{"compound": "Fe3Si (triiron silicide)", "space_group": "Pm-3m", "system": "element: Fe", "method": "r2SCAN, calibrated", "⁵⁷Fe isomer shift [mm/s]": 0.15}